First-principles data

monoclinic Al5InGa2Te2Se6 (Pm, #6) | PBE0 (remark: doubtful: it includes the strain energy of another functional's geometry) | energy of mixing ΔE_mix (reference states: In3GaTeSe3 and Al3GaTeSe3, both in space group R3m) -0.954 meV per atom